DFT results

Calculations on the surface reaction RuF₅(ads) + Zn(ads) → RuF₄(ads) + ZnF(ads) on Ru(0001) with rev-vdW-DF2 (remark: this method puts whole depositions too far uphill) yield a ΔE_r (each adsorbed species calculated separately) of -0.47 eV.
With rev-vdW-DF2, we obtain for the ring-opening step cyclo[CCCHCHCH]* -> CHCHCHCC* on the Mo(111) surface (remark: not checked against measurements) a ΔE_r (each adsorbed species calculated separately) of -0.28 eV.